DFT results

| crystal | symmetry | case | method | remark | result |
|---|---|---|---|---|---|
| intermediate complex in the ligand exchange Ti(CH3)Br3 + Al(CH3)3 → Ti(CH3)2Br2 + Al(CH3)2Br in the gas phase | - | singlet, with both the reactant and the product bonds | r²SCAN-D4//ωB97X-D3(BJ) | not checked against measurements | H − H(separated reactants) at 298 K -21.6 kJ/mol |
| trigonal N1 V2 | P-31m | Os(N) defect, lowest-energy inequivalent site, rich limits bounded by the elemental phases or spontaneous vacancy formation, competing compounds not considered | RPBE on r²SCAN geometries | not checked against measurements | solution energy of Os under V-rich conditions, relative to bulk Os 3.76 eV; solution energy of Os under N-rich conditions, relative to bulk Os 6.30 eV |
| theta-Al2O3 | C2/m | Ga on Al's site next to Hf on Al's site, charge 0, spin 1/2, on the Al site with 4 O at a mean 1.77 Å and the Al site with 6 O at a mean 1.93 Å, about C1 symmetry, nucleus: Al with 6 O at 1.83 to 2.00 Å, 3.06 Å from the atom with the most spin | HSE06 | this charge is never the stable one; the isotropic part lacks core polarization | principal ²⁷Al hyperfine coupling of smallest magnitude 47.7 MHz; intermediate-magnitude principal value of the ²⁷Al hyperfine tensor 47.9 MHz; largest-magnitude principal component of A(²⁷Al) 52.3 MHz |
| gaseous Ni(OH)(iPr-amd) | - | name: (N,N'-diisopropylacetamidinato)(hydroxo)nickel | ωB97M-V//ωB97X-D3(BJ) | a ground state's spin is unsure | cation energy change on optimisation from the neutral molecule's geometry -0.24 eV |